Computed values

transition-state theory on RPBE with r2SCAN+rVV10's prefactor predicts that a single Fe adatom at a square-microfacet (A-type) step on the Cu(111) surface (remark: the same calculation in r2SCAN+rVV10 missed its lab check on barriers) has a Γ$_{edge}$ per path for hops along the step foot at 25 °C of 7.6e+07 s⁻¹, a Γ$_{edge}$ per path for hops along the step foot at 100 °C of 6.4e+08 s⁻¹, a Γ$_{edge}$ per path for hops along the step foot at 250 °C of 7.2e+09 s⁻¹ and a Γ$_{edge}$ per path for hops along the step foot at 400 °C of 2.7e+10 s⁻¹.
transition-state theory on RPBE with r2SCAN+rVV10's prefactor gives a single Ta adatom at a close-packed step of Ir(100) (remark: the same calculation in r2SCAN+rVV10 missed its lab check on barriers) a Γ$_{edge}$ per path for hops along the step foot at 25 °C of 0.00012 s⁻¹, a Γ$_{edge}$ per path for hops along the step foot at 100 °C of 0.24 s⁻¹, a Γ$_{edge}$ per path for hops along the step foot at 250 °C of 1400 s⁻¹ and a Γ$_{edge}$ per path for hops along the step foot at 400 °C of 170000 s⁻¹.
transition-state theory on PBEsol with r2SCAN+rVV10's prefactor gives a single Ag adatom at an A step (with a square microfacet) of Au(111) (remark: the same calculation in r2SCAN+rVV10 missed its lab check on barriers) a Γ$_{edge}$ per path for hops along the step foot at 25 °C of 260000 s⁻¹, a Γ$_{edge}$ per path for hops along the step foot at 100 °C of 6.9e+06 s⁻¹, a Γ$_{edge}$ per path for hops along the step foot at 250 °C of 2.9e+08 s⁻¹ and a Γ$_{edge}$ per path for hops along the step foot at 400 °C of 2.3e+09 s⁻¹.
transition-state theory on r2SCAN+rVV10 predicts that a single Zr adatom at a square-microfacet (A-type) step on the Re(0001) surface (remark: this method missed its lab check on barriers) has a Γ$_{edge}$ per path for hops along the step foot at 25 °C of 7.8e+09 s⁻¹, a Γ$_{edge}$ per path for hops along the step foot at 100 °C of 2.5e+10 s⁻¹ and a Γ$_{edge}$ per path for hops along the step foot at 250 °C of 9e+10 s⁻¹.
transition-state theory on r2SCAN+rVV10 with PBEsol's prefactor predicts that Hf/Ru(0001) (single adatom, B step, triangular microfacet) (remark: this method missed its lab check on barriers; the slab's magnetism may be an artefact) has a Γ$_{edge}$ per path for hops along the step foot at 25 °C of 370000 s⁻¹, a Γ$_{edge}$ per path for hops along the step foot at 100 °C of 7.9e+06 s⁻¹, a Γ$_{edge}$ per path for hops along the step foot at 250 °C of 2.6e+08 s⁻¹ and a Γ$_{edge}$ per path for hops along the step foot at 400 °C of 1.8e+09 s⁻¹.